Calculated properties

Crystal	Functional	Result
film of ScAlN$_{2}$ (110) [wurtzite (10-10)] on Ca$_{2}$SiO$_{4}$ (100)	r²SCAN+rVV10	separation work 2.11 J m-2; smallest cross-interface atomic separation 1.94 Å; interfacial dipole shift 1.49 eV
C2/m Sr2Ru3O10(10-1) on Pm-3m YbIn(110)	r²SCAN+rVV10	separation work 5.01 J m-2; smallest cross-interface atomic separation 2.10 Å; contact potential difference (CPD) 2.31 eV
film of BeTe (110) on Bi$_{2}$Te$_{3}$ (0001)	r²SCAN+rVV10	separation work 0.23 J m-2; smallest cross-interface atomic separation 3.86 Å; interfacial dipole shift -0.05 eV
film of Bi$_{2}$O$_{2}$Se (103) on CuBr (110)	r²SCAN+rVV10	separation work 0.54 J m-2; smallest cross-interface atomic separation 1.86 Å; interfacial dipole shift -0.99 eV